r2SCAN+rVV10 run on HoS(100) [Fm-3m] on top of CuAlTe2(103) [I-42d], lattice match 2 (remark: this method failed a lab check: work of separation) finished: work of interfacial separation = 0.918 J/m²
r2SCAN+rVV10 run on Nb(110) [Im-3m] on top of CuAl2(110) [I4/mcm] finished: work of interfacial separation = 3.57 J/m², smallest cross-interface atomic separation = 2.67 Å, ΔΦ (Nb relative to CuAl2) = 0.249 eV
r2SCAN+rVV10 run on MgS(100) [Fm-3m] on top of LaN(100) [Fm-3m] finished: work of interfacial separation = 1.24 J/m², smallest cross-interface atomic separation = 2.56 Å, interface dipole potential = 1.79 eV
r2SCAN+rVV10 run on Ba2OTe(001) [P4/nmm] on top of CdSe(110) [F-43m] finished: work of interfacial separation = 0.356 J/m², smallest cross-interface atomic separation = 2.89 Å, interface dipole potential = -1.53 eV
r2SCAN+rVV10 run on P-31m BaSb2O6(10-11) on Cmc21 Zn2PN3(100) finished: work of interfacial separation = 1.53 J/m², smallest cross-interface atomic separation = 1.95 Å, interface dipole potential = 0.191 eV
r2SCAN+rVV10 run on Co(0001)/Y2Si2O7(110) (thortveitite type) interface (remark: this method failed a lab check: a work of adhesion's change between two substrates) finished: work of separation (WoS) = 1.10 J/m², work of adhesion Wad (at most 2γ_metal) = 1.10 J/m², angle of contact = 125 degrees
r2SCAN+rVV10 run on Rh(100) [Fm-3m] on top of AlGaN2(010) [Pmc2_1] [wurtzite (10-10)] (remark: this method failed a lab check: work of separation) finished: work of interfacial separation = 3.01 J/m²
r2SCAN+rVV10 run on Co2FeGa(110) [Fm-3m] on top of GdScO3(001) [Pnma] (remark: this method failed a lab check: work of separation) finished: work of interfacial separation = 1.74 J/m²
r2SCAN+rVV10 run on TiSi2(021) [Cmcm] on top of TlErS2(0001) [R-3m] (remark: this method failed a lab check: work of separation) finished: work of interfacial separation = 0.360 J/m²
r2SCAN+rVV10 run on WS2(0001) [P6_3/mmc] on top of GaAs(111)A [F-43m], lattice match 3 finished: work of interfacial separation = 0.356 J/m², smallest cross-interface atomic separation = 3.26 Å, interface dipole potential = -0.0524 eV
r2SCAN+rVV10 run on ScGe(001) [Cmcm] on top of Al2Ge2O7(100) [C2/c] (remark: this method failed a lab check: work of separation) finished: work of interfacial separation = 1.86 J/m²
r2SCAN+rVV10 run on NbN(10-11) [P-6m2] on top of Cu(111) [Fm-3m], lattice match 2 finished: work of interfacial separation = 3.36 J/m², smallest cross-interface atomic separation = 2.57 Å, ΔΦ (NbN relative to Cu) = -1.20 eV
r2SCAN+rVV10 run on F-43m CuBr(110) on R32 Ga7Te10(01-12) finished: work of interfacial separation = 0.342 J/m², smallest cross-interface atomic separation = 2.45 Å, interface dipole potential = -0.0517 eV
r2SCAN+rVV10 run on Fd-3m YPt2(111) on Fm-3m Pt(111) finished: work of interfacial separation = 4.49 J/m², smallest cross-interface atomic separation = 2.55 Å, ΔΦ (YPt2 relative to Pt) = -2.15 eV
r2SCAN+rVV10 run on LaS(100) [Fm-3m] on top of InSe(0001) [P-6m2] (remark: this method failed a lab check: work of separation) finished: work of interfacial separation = 0.852 J/m²
r2SCAN+rVV10 run on bilayer ZrI2 finished: interlayer separation energy = 0.240 J/m², shear stiffness Ks = 8.36 GPa/nm, vertical gap between the layers' outermost atomic centres = 3.11 Å